First-principles data

Calculations on an O atom (neighbours In at 2.11 Å (which has 5 O), In at 2.12 Å (6 O), In at 2.13 Å (3 O); 2.67 Å from the defect) at an O vacancy holding one H (charge -1; as H on metal; the missing O was bonded to 2 In and 2 Zn; nearest metals Zn at 2.1 Å, In at 2.2 Å, In at 2.3 Å, Zn at 2.8 Å and Zn at 3.0 Å) in amorphous In-Zn oxide (In:Zn = 1:3) with r²SCAN (remark: such values missed their lab check; a learned potential made the glass; it may ionize in a larger cell; metals trap two of the electrons, and in HSE06 such forms are almost never as stable as charge +1) yield a ¹⁷O QCC (C_Q) of 4.68 MHz and an EFG asymmetry parameter η of 0.59.
Calculations on an O atom (bonded to 2 In and 2 Ga; to 1 In and 2 Ga without the defect; 3.27 Å from the defect) at interstitial H (charge -1; as a hydroxyl; nearest metals Ga at 2.5 Å, In at 2.5 Å, In at 2.9 Å, In at 2.9 Å and Ga at 2.9 Å) in amorphous indium-gallium oxide (2:1 In:Ga) with r²SCAN (remark: such values missed their lab check; a learned potential made the glass; metals trap two of the electrons, and in HSE06 such forms are almost never as stable as charge +1; includes a lasting rearrangement of the glass) yield a ¹⁷O QCC (C_Q) of -1.50 MHz and an EFG asymmetry parameter η of 0.79.